Computed values

At the rVV10 level, the Sn_Sb defect in Bi₄Sb₂Te₉ (space group P1̄, no. 2) (sublattice concentration 1/4) shows a substitution energy of -0.13 eV.

At the DFT-PBE level, ordered Sc₀.₈Al₀.₂N (110) (space group I4/mmm, no. 139) (8.8 Å thin film) shows an electron affinity of 2.98 eV.

According to DFT-PBEsol, the neutral Ta_Mo defect in TaMoN₂ (space group P6̄m2, no. 187) (36-atom host supercell) has a mean outward shift of the defect site's first shell of neighbours of -0.010 Å and a largest shift of a host atom of 0.015 Å.

At the DFT-PBEsol level, Al₂GaF₉ (space group P3̄m1, no. 164) shows an energy of formation of -3.25 eV/atom.

According to PBE0, the neutral Siᵢ defect in GeCSi₁₀ (space group P1, no. 1) (48-atom host supercell) has a calculated widest gap near the Fermi level of 1.656 eV and a calculated gap between filled and empty levels of 1.656 eV.

At the MACE-MPA-0 (machine-learned potential) level, the neutral Ta_Hf defect in HfTa₂C₃ (space group P3̄m1, no. 164) (24-atom host supercell, chemical potentials taken from the elemental phases) shows a defect formation energy of 0.94 eV.

According to DFT (LDA), a 2D sheet of ordered MoS₀.₅Se₁.₅ (space group Cm, no. 8) (2 ML) has a calculated band gap of 0.95 eV.

According to DFT-PBEsol, Cd₃Hg₃Se₂STe₃ (space group Cm, no. 8) (remark: doubtful) has a shear modulus (Hill average) of 12.87 GPa, a Young's modulus (Hill average) of 35.33 GPa, a Poisson's ratio (Hill average) of 0.372, a longitudinal speed of sound in a polycrystal of 3.050 km/s, a transverse speed of sound in a polycrystal of 1.376 km/s and an elastic Debye temperature of 147.4 K.